Simulation summary

β-Si3N4 in P63/m, (0001) surface, 7.3 Å film; WC (remark: doubtful: it includes the strain energy of another functional's geometry); surface energy per unit area: 2.9 J m-2; vs experimental value: Si3N4 (phase not stated): mean surface energy = 1.8 J/m² (powder, clean, not oxidised)
Ti5C2N3(010) in Immm, 8.5 Å thick; MACE-MPA-0 (machine-learned potential); surface energy per unit area: 1.7 J m-2
rutile GeO2 in P42/mnm, (001) surface, 5.8 Å film; PET-MAD-S 1.6 (machine-learned potential); surface energy per unit area: 1.3 J m-2
Ni2GeSi in Pmm2, (110) surface, 9.1 Å film; LDA; surface energy per unit area: 1.1 J m-2
boron antimonide(110) in F-43m, 3.7 Å thick; vdW-DF-cx (remark: doubtful: it includes the strain energy of another functional's geometry); surface energy per unit area: 1.2 J m-2
CrFeCoSi in F-43m, (110) surface, 8.0 Å film; PBE (remark: doubtful); surface energy per unit area: 2.3 J m-2
PtNiGe(010) in Pmmn, 11.0 Å thick; PET-MAD-S 1.6 (machine-learned potential); surface energy per unit area: 1.7 J m-2
Na2LiN3O6(010) in Imm2, 5.1 Å thick; SevenNet-l3i5 (machine-learned potential); surface energy per unit area: 0.2 J m-2
InGaO3(0001) in R-3, 14.1 Å thick; MACE-MPA-0 (machine-learned potential); surface energy per unit area: 1.2 J m-2
Al5P3As2 in R3m, (11-20) surface, 5.9 Å film; PBEsol; surface energy per unit area: 1.0 J m-2
Hf2Ta3C5 in I4/mmm, (110) surface, 4.5 Å film; r2SCAN+rVV10 (remark: doubtful: it includes the strain energy of another functional's geometry); surface energy per unit area: 2.2 J m-2
RuCuAl4 in I422, (100) surface, 11.9 Å film; optB88-vdW (remark: doubtful: it includes the strain energy of another functional's geometry); surface energy per unit area: 1.6 J m-2
FeCoNi(100) in Imm2, 4.9 Å thick; PBE; surface energy per unit area: 2.3 J m-2
rock-salt indium mononitride(110), 11.5 Å thick; MACE-MPA-0 (machine-learned potential); surface energy per unit area: 1.4 J m-2
TaNbC(11-20) in P3m1, 4.7 Å thick; PBEsol; surface energy per unit area: 3.5 J m-2
wulfenite (lead molybdenum oxide), (001) face, 6.0 Å thick; r2SCAN+rVV10; surface energy per unit area: 0.4 J m-2